{"compound": "Cr₅NiSe₈", "space_group": "P2/m, No. 10", "system": "with the lattice vectors of Cr₅NiS₈", "method": "HSE06 hybrid DFT", "remark": "doubtful", "computed bandgap energy [eV]": 0.00}
{"compound": "Al₃GaP₄", "space_group": "Pmm2, No. 25", "system": "under biaxial strain of +0.75% in the (100) plane", "method": "DFT-LDA", "computed bandgap energy [eV]": 1.42}
{"compound": "Bi₂CaHg₂Na₂", "space_group": "R3̄m, No. 166", "method": "HSE06 hybrid DFT", "computed bandgap energy [eV]": 0.00}
{"compound": "PbBi2Ta2O9", "space_group": "I4/mmm", "method": "DFT-LDA", "computed bandgap energy [eV]": 1.77}
{"compound": "Al₄AsInP₄", "space_group": "Imm2, No. 44", "method": "HSE06 hybrid DFT", "computed bandgap energy [eV]": 1.95}
{"compound": "Al₄Co₅", "space_group": "I4/mmm, No. 139", "system": "-4.5% equibiaxial strain in (001), other strain components zero", "method": "PBEsol+DMFT", "computed bandgap energy [eV]": 0.00}
{"compound": "C₆H₉BrN₂S₂", "space_group": "C2/c, No. 15", "method": "r2SCAN+D3(BJ)", "computed bandgap energy [eV]": 2.56}
{"compound": "CdHgTe₄Zn₂", "space_group": "Pm, No. 6", "system": "Pm configuration, 46% heteroatomic pairs", "method": "CAM-B3LYP", "computed bandgap energy [eV]": 3.67}